First-principles data

## Ni₂CoAu₃O₆ (C2/m)
r²SCAN+rVV10 results
remark: not the ground state; doubtful: the cell and its end members may not have kept one structure
alloy formation enthalpy from the R3̄m parent compounds AuCoO₂ and AuNiO₂: -2.052 meV/atom